{"formula": "alpha-aluminum fluoride", "sg": "No. 167", "case": "Nb_Al defect", "xc": "DD-RSH-CAM", "distance from the Nb atom to its nearest neighbour, F (charge -1) [Å]": 2.10, "displacement of the Nb atom from the lattice site (charge -1) [Å]": 0.00, "distance from the Nb atom to its nearest neighbour, F (charge -2) [Å]": 2.02, "displacement of the Nb atom from the lattice site (charge -2) [Å]": 0.57}